With hybrid DFT (HSE06), we obtain for a neutral Cd interstitial (Cd$_\text{i}$) in ordered Mg$_{0.2}$Cd$_{0.8}$S (I-4m2, tetragonal) (30-atom simulation cell, with respect to the elemental phases) (remark: doubtful: it includes the strain energy of another functional's geometry) a ΔE$_f$ of 3.65 eV.

With MS0, we obtain for a neutral Pd vacancy in PdPtGe (P31m) (27-atom cell, from the pure elements) (remark: doubtful: it includes the strain energy of another functional's geometry) a ΔE$_f$ of 1.04 eV.